First-principles data

At the r²SCAN+rVV10 level, Al4Sb3As (P-43m) shows an electron effective mass of 0.20 m₀.

At the r²SCAN level, iron thioaluminate (I-4) shows an electron effective mass of 7.30 m₀.

According to r²SCAN+rVV10, the iridium vanadium sulfide IrV2S6 (P-1) has an electron effective mass of 6.50 m₀.

According to r²SCAN, cubic F10KY3 has an electron effective mass of 1.20 m₀.

According to r²SCAN+rVV10, As2BCs3 (C2/c) has an electron effective mass of 0.64 m₀.

According to r²SCAN+rVV10, the thallium lead dysprosium chloride TlPbDyCl6 (P-31c) has an electron effective mass of 1.80 m₀.

At the r²SCAN level, O8P2Rb3Sc (P-3m1) shows an electron effective mass of 1.90 m₀.

According to r²SCAN+rVV10, NaHgOsO4 (Cmcm) has an electron effective mass of 3.90 m₀.

At the r²SCAN level, aluminum vanadate (Cmcm) shows an electron effective mass of 4.90 m₀.

At the r²SCAN+U level, the calcium manganese oxide CaMn4O8 (P-1) shows an electron effective mass of 1.70 m₀.

According to r²SCAN+rVV10, C9H10ClN3O5Ru (P-1) has an electron effective mass of 16.00 m₀.

According to r²SCAN+rVV10, ClFIPu (R3m) has an electron effective mass of 38.00 m₀.